{"formula": "SnGeTe2", "sg": "R3m", "xc": "r²SCAN+rVV10", "bulk modulus [GPa]": 35}
{"formula": "LaBiMgSiO6", "sg": "P2_1", "xc": "DFT-r2SCAN", "bulk modulus [GPa]": 146}
{"formula": "Mn2FeSi", "sg": "F-43m", "xc": "DFT-r2SCAN", "bulk modulus [GPa]": 136}
{"formula": "Ba2YVO6", "sg": "Fm-3m", "xc": "DFT-r2SCAN", "bulk modulus [GPa]": 152}
{"formula": "Ag4NiCo2MnO8", "sg": "P312", "xc": "r²SCAN+U", "bulk modulus [GPa]": 169}
{"formula": "Tb3Al", "sg": "P6_3/mmc", "xc": "DFT-r2SCAN", "bulk modulus [GPa]": 50}
{"formula": "rocksalt GaP", "sg": "Fm-3m", "xc": "DFT-r2SCAN", "bulk modulus [GPa]": 99, "experimental value": "GaP (F-43m): bulk modulus = 89.8 GPa (adiabatic, ultrasonic)"}
{"formula": "Sc2O", "sg": "P-3m1", "xc": "DFT-PBEsol", "bulk modulus [GPa]": 110}
{"formula": "TaW2B", "sg": "Pmmn", "xc": "DFT-r2SCAN", "bulk modulus [GPa]": 312}
{"formula": "KNiO2", "sg": "I-42d", "xc": "r²SCAN+U", "bulk modulus [GPa]": 65}
{"formula": "Ho2Mg3Ga6Al9", "sg": "R-3m", "xc": "DFT-r2SCAN", "bulk modulus [GPa]": 72}
{"formula": "Au2SnSb", "sg": "Pmn2_1", "xc": "DFT-r2SCAN", "bulk modulus [GPa]": 82}
{"formula": "Mg2ZnN2", "sg": "I4/mmm", "xc": "DFT-PBEsol", "bulk modulus [GPa]": 88}
{"formula": "AlHf7N8", "sg": "P3m1", "xc": "DFT-r2SCAN", "bulk modulus [GPa]": 262}
{"formula": "Cs2RbAsTe3", "sg": "C2/c", "xc": "r²SCAN+rVV10", "bulk modulus [GPa]": 13}
{"formula": "Ag3PS4", "sg": "Cm", "xc": "r²SCAN+rVV10", "bulk modulus [GPa]": 49}
{"formula": "LiSrSb", "sg": "Pnma", "xc": "r²SCAN+rVV10", "bulk modulus [GPa]": 37}
{"formula": "Sc6Al2N", "sg": "Fm-3m", "xc": "DFT-r2SCAN", "bulk modulus [GPa]": 83}
{"formula": "Li6Cd5SnSb4", "sg": "I-4", "xc": "r²SCAN+rVV10", "bulk modulus [GPa]": 39}
{"formula": "Ni2CrVO6", "sg": "R3", "xc": "r²SCAN+U", "bulk modulus [GPa]": 191}
{"formula": "Na3Li2SrNbNiAs4", "sg": "P1", "xc": "r²SCAN+rVV10", "bulk modulus [GPa]": 45}
{"formula": "K3PtIn", "sg": "P-6m2", "xc": "DFT-r2SCAN", "bulk modulus [GPa]": 11}
{"formula": "Si6As8Se3", "sg": "P3m1", "xc": "r²SCAN+D4", "bulk modulus [GPa]": 31}
{"formula": "Mo2SiSe2S4", "sg": "P21/m", "xc": "r²SCAN+rVV10", "bulk modulus [GPa]": 50}